First-principles data

When amorphous InGaZnO4 quenched at 270 K/ps (defect-free quenched configuration #1) is calculated with HSE06 ΔSCF on r2SCAN geometries (remark: such values missed their lab check; a learned potential made the glass), the shift in the average binding-energy separation (O 1s minus In 3d) with respect to crystalline In2O3 is 0.10 eV, the change in mean [BE(O 1s) − BE(Ga 2p)] vs. crystalline β-Ga2O3 is -0.29 eV and the shift in the average binding-energy separation (O 1s minus Zn 2p) with respect to crystalline ZnO is -0.34 eV.